DFT results

RhIn4 in P4/mmm, (001) surface, 17.9 Å film; PET-MAD-S 1.6 (machine-learned potential); surface energy per unit area 0.65 J m⁻²
La2RuNi3Si4 in P-4m2, Cu substituting for Ru, 1 in 4; BEEF-vdW; N(E) within ~0.4 eV of E_F 0.545 states/eV per atom
YCuBC in P4/nmm, (100) surface, 7.1 Å film; r2SCAN; surface energy per unit area 2.08 J m⁻²
tetragonal La2Au4Ga3Sb in P-4m2, Sn dopant on a Sb site (SnSb), 1 out of 4; r2SCAN; N(E) within ~0.4 eV of E_F 0.464 states/eV per atom
Ti2Sn in P63/mmc; vdW-DF2; N(E) within ~0.4 eV of E_F 0.957 states/eV per atom
tetragonal BaSr2Ca3 in P4/mmm, (110) surface, film thickness 13.0 Å; r²SCAN+SOC (remark: doubtful: the cells may differ in a second way, such as a distortion that only some of them made, so their differences needn't come from the stated change); surface energy per unit area 0.39 J m⁻²
trigonal BaMg2FeH8 in P-3m1, (10-10) surface, film thickness 3.9 Å; LDA; electron affinity χ 2.58 eV
Ga3Al5As4Sb4 in P1; HSE06; calculated widest band gap in the vicinity of the Fermi level 0.505 eV; calculated E_LUMO − E_HOMO 0.505 eV
rhombohedral HfSeH2 in R-3m; HSE06+D3; calculated E_gap 1.27 eV
monoclinic GeSi5 in Cc, P dopant on a Si site (PSi) (site 3 of 5), 1 out of 60; vdW-DF2 (remark: doubtful: it includes the strain energy of another functional's geometry); substitution energy E_sub 0.64 eV
monoclinic PdAgCu4Sn2 in Pm, neutral Sn antisite on the Cu site (SnCu) (site 1 of 4), 32-atom supercell; optPBE-vdW; N(E) within ~0.4 eV of E_F 0.281 states/eV per atom
M'-YTaO4 in P2/c, Mn dopant on a Ta site (MnTa), 1 out of 4; MS0; cell spin magnetic moment 2 μ_B; maximum local spin moment 1.747 μ_B
Sr2HfIrO6 in C2/m; r²SCAN+rVV10; N(E) within ~0.4 eV of E_F 0.332 states/eV per atom; spin polarization near the Fermi level -60.69 %; maximum local spin moment 0.520 μ_B
orthorhombic TiMnO4 in Cccm, neutral interstitial H (H_i), 36-atom supercell; r2SCAN; cell spin magnetic moment 19 μ_B; maximum local spin moment 2.971 μ_B
orthorhombic ZrZnInAl in Pmmm, Pb dopant on an In site (PbIn), 1 out of 8; PBEsol; substitution energy E_sub 0.91 eV
cubic Ta3Ru in Fm-3m, Ag dopant on a Ru site (AgRu), 1 out of 8; r2SCAN; a-axis length 6.445 Å; average nearest-neighbor distance at the 8-coordinate dopant site 2.845 Å; relative variation of the volume per atom 0.746 %
tetragonal VHfTaC3 in I4mm; SOGGA; calculated E_gap 0.00 eV
monoclinic Ca6AuZn5 in C2/m, In dopant on a Zn site (InZn) (next to 8 Ca), 1 out of 15; SG4 (remark: doubtful: it includes the strain energy of another functional's geometry); substitution energy E_sub -0.61 eV
Ge2Mg2SeS2Te in Cm; M11-L; conduction-band effective mass 0.51 m_e
rhombohedral MnHfF6 in R-3, (10-10) surface, film thickness 6.7 Å; HSE06; calculated E_gap 5.80 eV
rhombohedral Al2B3P4As in R3m; OFR2; conduction-band effective mass 0.41 m_e
Cu2HgGeSe2Te2 in Fmm2, (110) surface, 6.0 Å film; r²SCAN+SOC; valence band maximum below the vacuum level 5.29 eV
cubic SrIrSi in P213; PET-MAD-S 1.6 (machine-learned potential); minimum optical phonon frequency ω_min at the Γ point (imaginary modes negative) 68.39 cm-1
orthorhombic Ca6Zn5Ga in Cmmm, neutral Zn vacancy (VZn) (site 1 of 3), 36-atom supercell; HISS; N(E) within ~0.4 eV of E_F 0.491 states/eV per atom